Be (beryllium) (P6₃/mmc, no. 194), external pressure of 1.5 GPa
functional: PET-OMAD-S (machine-learned potential)
incompressibility: 127 GPa
observed: Be (P63/mmc) at ambient pressure: bulk modulus 117 GPa (compressibility)